First-principles data

the gas-phase ligand exchange MoF6 + SiH2Cl2 → MoClF5 + SiH2ClF by ωB97M-V//ωB97X-D3(BJ) (remark: not checked against measurements) → enthalpy change from reactants to products at 298 K -10.0 kJ mol⁻¹, Δ_rG(100 °C, 1 bar) -17.0 kJ mol⁻¹, Δ_rG(200 °C, 1 bar) -18.8 kJ mol⁻¹, Δ_rG(300 °C, 1 bar) -20.6 kJ mol⁻¹, Δ_rG(400 °C, 1 bar) -22.3 kJ mol⁻¹
gas-phase reaction WF6 → WF5 + F by PBE0-D3(BJ) → molar enthalpy of reaction at 298 K 481.4 kJ mol⁻¹, Δ_rS(298 K, 1 bar) 179 J/(mol K)